Calculated properties

formula & symmetry & case & method & remark & result \\
\hline
(001) Au2MgF8 surface & P2_1/c, #14 & F-terminated, with F and Au beneath, from the bulk band edges & DFT-HSE06 & - & CBM depth below vacuum 6.96 eV \\
(010) orthorhombic inverse perovskite Sr3SiO surface & - & terminated by half a layer of Sr, with SrSi beneath & r2SCAN+rVV10 & - & work function φ 2.36 eV \\
WC-type MoP & - & dilute solid solution of indium & DFT-r2SCAN & it replaces P & solution enthalpy at the solid solubility limit 2.23 eV; volume change 9.6 Å³ per solute atom \\
(010) BaN3Cl surface & P2_1/m, #11 & BaN3Cl-terminated, with BaN3Cl beneath, from the bulk band edges & DFT-HSE06 & - & ionization potential 6.64 eV \\
(110) Au4AgMg surface & C2/m, #12 & terminated by half a layer of Au, with Ag beneath and, on the other side, terminated by half a layer of Au, with Au and Mg beneath & DFT-r2SCAN & - & mean E_surf 1.05 J/m²; half the trace of the mean surface stress tensor (tensile positive) 1.2 N/m \\
InCd2AgSe4 & I-42m, #121 & Cd vacancy defect, at the allowed chemical potentials that minimize its formation energy & r2SCAN+rVV10 with HSE06 band edges & further charges may be stable & formation energy with the Fermi level at midgap 1.48 eV \\
(11-20) FeMnLa3S7 surface & P6_3, #173 & La-terminated, with LaS2 beneath & DFT-r2SCAN & - & outward relaxation of surface La atoms relative to the slab center -0.41 Å \\
ScPSe3S & P-1, #2 & N replacing S & r2SCAN+rVV10 with HSE06 band edges & further charges may be stable & trap level Et − Ev (-/+) 0.44 eV; trap depth Ec − Et (-/+) 1.56 eV \\